Calculated properties

ordered GeSe0.5S0.5 [#11] by r2SCAN+rVV10 → volumetric mass density 4.22 g/cm3, ΔE vs. competing phases 31 meV per atom, E_coh 3.71 eV/atom, density of states at the Fermi level 0.05 per eV per atom
antimony telluroiodide [#12], carriers: electrons by HSE06 with spin-orbit coupling where it matters, at 300 K → HSE06 electron DOS mass 0.57 m_0
Na2Zn2SiS5 [P21] by r2SCAN → shear elastic modulus 17 GPa, E-modulus 46 GPa
Li2CuVS4 [#16] by r2SCAN → incompressibility 20 GPa
Sr8Be2GeSi5B4O28 [P1] by HSE06 → calculated bandgap 6.53 eV
Sn4S5 [#87] by r2SCAN+rVV10 → a-axis plasma frequency 3.16 eV, Drude plasma frequency for E ∥ b 3.16 eV, plasma frequency along the c axis 3.97 eV, ħω_p (largest principal component) 3.97 eV
Cu3TaTe3S [#160], temperature: 300 by Boltzmann equation in PET-MAD, on a structure that the potential relaxed and DFT didn't → mean LTC at room temperature (phonon Boltzmann equation, machine-learned force field) 5.02 W/(m·K), highest principal lattice thermal conductivity at room temperature from the Peierls–Boltzmann equation with a machine-learned force field 5.06 W/(m·K), phonon thermal conductivity κph in the direction where it is lowest, from the Boltzmann equation with an ML potential at room temperature 5.00 W/(m·K), κL,max/κL,min at room temperature (MLIP, BTE) 1.01, direction-averaged LTC in the isotopically pure limit at room temperature (MLP-based phonon BTE) 5.10 W/(m·K), mean frequency-normalised phonon linewidth at room temperature from MLIP-based Boltzmann transport 2.00 %
ZnGa4As4S [#8] by r2SCAN → magnetization M 0.00 μB per atom
chalcopyrite ZnSiP2 [I-42d], carriers: holes, per-atom: 0.1 by r2SCAN → superconducting Tc at 0.1 holes/atom (r2SCAN) 1.7 K, r2SCAN-based critical temperature for superconductivity in anisotropic theory under p-type doping of 0.1 holes per atom 1.8 K, EPC constant λ at a p-type doping level of 0.1 holes/atom (r2SCAN) 0.45, ω_log (r2SCAN, 0.1 holes/atom) 22.2 meV
calcium antimonide [#164] by HSE06 → V/N 34.1 Å³/atom
FeRh15O24 [#1] by r2SCAN+U → volumetric mass density 7.96 g/cm3, ΔE vs. competing phases 6 meV per atom
ordered SnAs0.25P0.75 [#147] by r2SCAN+rVV10 → shear elastic modulus 20 GPa, E-modulus 47 GPa
UWO6 [#1] by r2SCAN+U → static dielectric constant 65.7
PaRuGe [#62] by r2SCAN → volumetric mass density 12.07 g/cm3, ΔE vs. competing phases 28 meV per atom, E_coh 6.18 eV/atom, density of states at the Fermi level 0.57 per eV per atom
NaSrCu2Sb2 [#164], (0001) face by r2SCAN+rVV10 → surface energy σ 0.50 J m⁻²
Sc3Si5 [#43] by r2SCAN → intermediate-to-maximum principal plasma frequency ratio 0.84, planar-surface αs 43 %, daylight transmittance at a film thickness of 10 nm 19 %, negative of the ratio of the real to the imaginary part of the permittivity at 633 nm 0.00, reflectivity at 633 nm 54 %, reflectivity difference ΔR between polarisations at λ = 633 nm 1 points
SrPb4Se5 [#87], temperature: 600, bands: hse06, carriers: holes, doping: 19 by strained cells' levels (r2SCAN, without spin-orbit coupling) → deformation potential constant for holes 2.1 eV
RaGaSi5 [#62] by r2SCAN, from the Fermi surface → mean intraband plasma frequency 3.46 eV
GaSeCl [#156] by the Wannier-Mott model (on r2SCAN's masses and permittivity) → Wannier–Mott exciton Rydberg energy Ry* 0.097 eV, effective Bohr radius of the Mott-Wannier exciton 16.0 Å
barium hexatitanate [#2] by r2SCAN → incompressibility 137 GPa
YAg3Se3 [#148] by HSEsol → E_f -0.88 eV/atom
Mg2NiO3 [P-3m1] by r2SCAN → incompressibility 182 GPa
LiHfRhSn [#216] by r2SCAN → r2SCAN electronic dielectric constant 16.00
Pt2ZrO4 [I41/a] by r2SCAN → shear elastic modulus 63 GPa, E-modulus 174 GPa
YGe3 [#63], (131) face by r2SCAN+rVV10 → electron work function 3.93 eV
Bi5Al2O12 [#12] by r2SCAN → incompressibility 131 GPa
Cu13Mg3Co4Pt3Rh3O26 [#146], temperature: 300, grain: 50 by r2SCAN+U → κph ∥ c (300 K, BTE, r2SCAN with Hubbard U) 31.13 W/(m·K), normalised phonon thermal conductivity κph/κph,bulk at grain size d = 50 nm and T = 300 K (r2SCAN+U) 23 %
beta-Ca3Al2N4, (101) face by r2SCAN → surface energy σ 1.17 J m⁻²
Bi3S4Cl [#11], (201) face by r2SCAN → surface energy σ 0.17 J m⁻²
BaCu2O4 [P4/mnc], (100) surface by r2SCAN+rVV10 → ionization potential 5.74 eV
FeSeS [#31] by r2SCAN+rVV10 → αV/3 at room temperature (r2SCAN, full QHA) 8.6 ppm/°C, absolute ratio of negative- to positive-Grüneisen mode contributions to thermal expansion at room temperature, calculated with r²SCAN 0.00 %
Zn3GaAsS3 [#25] by G0W0@r2SCAN (with r2SCAN's spin-orbit coupling added) → calculated min. direct gap (G0W0, incl. SOC) 2.56 eV, calculated difference between the direct and fundamental band gaps (G0W0+SOC) 0.02 eV